Task: estimate the r²SCAN on r²SCAN+rVV10 geometries result for reacted AlEt3 (split into C2H5Al (on W) and 2 × C2H5 (on W)) on pristine W(110) (surface coverage 0.88 nm⁻²) (remark: other products may be lower).
Answer: WF after adsorption 3.87 eV

Task: estimate the r²SCAN on r²SCAN+rVV10 geometries result for intact adsorbed TiBr4 on pristine Cu(111) (surface coverage 1.14 nm⁻²).
Answer: WF after adsorption 4.77 eV

Q: What does r²SCAN on r²SCAN+rVV10 geometries give for reacted 1,3-dimethylimidazol-2-ylidene (turned into C5H9N2 (with H from the slab, with no bond to the surface)) on Ru(0001) slab with H adatoms in threefold fcc sites at full monolayer coverage (surface coverage 0.99 nm⁻²) (remark: other products may be lower)?
A: The WF after adsorption is 2.36 eV.

Task: estimate the r²SCAN on r²SCAN+rVV10 geometries result for intact adsorbed HfCl4 on O-covered Ir(111) (0.25 ML, fcc sites, 2×2) (surface coverage 0.98 nm⁻²).
Answer: WF after adsorption 6.04 eV

Task: estimate the r²SCAN on r²SCAN+rVV10 geometries result for intact adsorbed RuCp2 on bare Mo(110) (coverage 0.89 per nm²) (remark: partly dissociated, with a bond stretched by over 18%).
Answer: WF after adsorption 3.58 eV

Q: What does r²SCAN on r²SCAN+rVV10 geometries give for reacted SiI4 (split into ISi (on Rh) and 3 × I (on Rh)) on pristine Rh(111) (surface coverage 1.01 nm⁻²) (remark: other products may be lower)?
A: The WF after adsorption is 4.58 eV.

Q: What does r²SCAN on r²SCAN+rVV10 geometries give for adsorbed atomic Br on bare (010) surface of NiSi (space group Pnma, b < a and b < c) (surface coverage 0.89 nm⁻²) (remark: the thin slab distorts; the surface is metastable, as it has a lower form)?
A: The WF after adsorption is 4.91 eV.

Task: estimate the r²SCAN on r²SCAN+rVV10 geometries result for the adsorbed product of the step RuO4 → RuO3* + O* on bare Pt(111) (coverage 0.94 per nm²) (remark: the program warned about the relaxation's electronic state; the product may have lower forms).
Answer: WF after adsorption 6.02 eV

Q: What does r²SCAN on r²SCAN+rVV10 geometries give for reacted Sn(NMe2)4 (split into C6H18N3Sn (on Al and Ru) and C2H6N (on Al and Ru)) on RuAl(110) (clean surface) (surface coverage 1.00 nm⁻²) (remark: other products may be lower)?
A: The WF after adsorption is 3.78 eV.

Q: What does r²SCAN on r²SCAN+rVV10 geometries give for intact adsorbed ZrCp(NMe2)3 on bare CoSi2(111) slab whose topmost trilayer is Si–Co–Si (surface coverage 0.91 nm⁻²)?
A: The WF after adsorption is 3.28 eV.

Q: What does r²SCAN on r²SCAN+rVV10 geometries give for reacted Mo(NMe2)4 (turned into C8H27MoN4 (with H3 from the slab, on O)) on O-terminated TiN(111) (1 ML of O on the sites of the next N layer, with H on one third of the O atoms) (surface coverage 1.08 nm⁻²) (remark: an idealized termination; other products may be lower)?
A: The WF after adsorption is 2.34 eV.

Q: What does r²SCAN on r²SCAN+rVV10 geometries give for reacted GaMe3 (split into C2H6Ga (on Ni) and CH3 (on Al and Ni)) on NiAl(110) (clean surface) (surface coverage 1.08 nm⁻²) (remark: other products may be lower)?
A: The WF after adsorption is 4.33 eV.

Q: What does r²SCAN on r²SCAN+rVV10 geometries give for reacted HCl (split into Cl (on Ta) and H (on Ta)) on distorted cubic TaN(100) without adsorbates (surface coverage 0.65 nm⁻²) (remark: the thin slab distorts; the surface is metastable, as it has a lower form; other products may be lower)?
A: The WF after adsorption is 3.91 eV.